diffusion of phosphorus along the Σ3 (111)[1-10] symmetrical tilt grain boundary in face-centered cubic rhodium; PBEsol (remark: the same calculation in r2SCAN missed its lab check); segregation energy from the energetically most favorable site in bulk rhodium (negative if exothermic) -0.08 eV